Crystal & Space group & Theory & Remark & Result \\
\hline
Cr5B3(112) [I4/mcm]/bismuth oxysulfide (110) [Pnnm] & - & r²SCAN+rVV10 with HSE06 band edges & this method failed a lab check: a barrier's change between two metals on one substrate & n-type Schottky barrier -0.563 eV; p-type Schottky barrier 1.90 eV \\
KErS2(10-14) [R-3m]/gallium arsenide (110) [F-43m] interface & - & r²SCAN+rVV10 & - & work of separation (WoS) 0.542 J/m2; shortest interfacial contact distance 2.43 Å; interface dipole -1.30 eV \\
alumina(11-23) [R-3c]/lithium chloride (100) [Fm-3m] interface & - & r²SCAN+rVV10 & - & work of separation (WoS) 1.19 J/m2; shortest interfacial contact distance 1.97 Å; interface dipole -0.478 eV \\
tin monoxide (001) [P4/nmm]/potassium oxide (110) [Fm-3m] interface, coincidence cell 2 & - & r²SCAN+rVV10 & - & work of separation (WoS) 0.274 J/m2; shortest interfacial contact distance 3.52 Å; interface dipole 1.36 eV \\
MoSTe/WTeSe bilayer & - & r²SCAN+rVV10 with HSE06 band edges & this method failed a lab check: barrier for holes & valence band lineup (WTeSe measured from MoSTe) -0.591 eV \\
P63/mmc Nb2AlC(0001) on P3121 GaPO4(0001) & - & r²SCAN+rVV10 & - & shortest interfacial contact distance 2.16 Å \\
cobalt(10-10) [P6_3/mmc]/chromium tetraboride (101) [Pnnm] interface & - & r²SCAN+rVV10 & - & work of separation (WoS) 4.06 J/m2; shortest interfacial contact distance 1.98 Å; ΔΦ (Co relative to CrB4) -0.433 eV \\
Fm-3m Cu(110) on Ia-3 Sc2O3(110) & - & r²SCAN+rVV10 with HSE06 band edges & this method failed a lab check: a barrier's change between two metals on one substrate & n-type Schottky barrier 1.91 eV; p-type Schottky barrier 3.78 eV \\
Y5Ge3(0001) [P6_3/mcm]/cadmium selenide (10-10) [P6_3mc] interface & - & r²SCAN+rVV10 & - & shortest interfacial contact distance 2.78 Å; interface dipole -1.85 eV \\
sodium(110) [Im-3m]/LaZn5(10-10) [P6/mmm] interface, coincidence cell 3 & - & r²SCAN+rVV10 & - & work of separation (WoS) 1.17 J/m2; shortest interfacial contact distance 2.92 Å; ΔΦ (Na relative to LaZn5) -1.31 eV \\
calcium hydroxide/germanium selenide bilayer & - & r²SCAN+rVV10 with HSE06 band edges & this method failed a lab check: barrier for holes & valence band lineup (GeSe measured from Ca(OH)2) 1.25 eV \\
CoGa(110) [Pm-3m]/lanthanum oxide (110) [Ia-3] & - & r²SCAN+rVV10 with HSE06 band edges & this method failed a lab check: a barrier's change between two metals on one substrate & n-type Schottky barrier 2.33 eV; p-type Schottky barrier 2.58 eV \\
AgScO2(0001) [R-3m] on 6H silicon carbide (0001)B & - & r²SCAN+rVV10 with HSE06 band edges & - & valence band lineup (AgScO2 measured from SiC) -1.52 eV; conduction band lineup (AgScO2 measured from SiC) -0.914 eV \\
Sc6Pd7Al16 & Fm-3m, no. 225 & r²SCAN & - & ΔH_f -0.77 eV/atom \\
P-43m Cu3VS4(110) on P2/c InNbO4(010), fit 2 & - & r²SCAN+rVV10 with HSE06 band edges & - & valence band lineup (Cu3VS4 measured from InNbO4) 2.58 eV; conduction band lineup (Cu3VS4 measured from InNbO4) -0.283 eV \\
Pmmn Cu3Al(100) on P63/mmc Ti3SiC2(0001) & - & r²SCAN+rVV10 & - & work of separation (WoS) 4.05 J/m2; shortest interfacial contact distance 2.53 Å; ΔΦ (Cu3Al relative to Ti3SiC2) 0.0682 eV \\